DFT results

PBE0-D3(BJ)//ωB97X-D3(BJ) run on the gas-phase dissociation In(dmp) → In + dmp, dmp: 3-dimethylaminopropyl (remark: not checked against measurements) finished: bond dissociation energy at 0 K = 2.38 eV
r2SCAN-D4//ωB97X-D3(BJ) run on unimolecular decomposition of SnH3(CF3)(g) to SnH2(CF3)(g) and H(g) (remark: not checked against measurements) finished: bond dissociation energy at 0 K = 3.10 eV